First-principles data

- Mg3ZnO4 (No. 123), Mg self-interstitial (Mg_i): HSE06 hybrid DFT (remark: further charges may be stable) transition level ε(2+/1+) measured from the VBM 3.75 eV, transition level ε(2+/1+) measured down from the CBM 0.77 eV